KU2Se6 in Immm, (0 1 1)-oriented surface, terminated by Se over U
functional: r2SCAN+rVV10
atom-projected moment m of the U atoms closest to the surface: 1.61 μB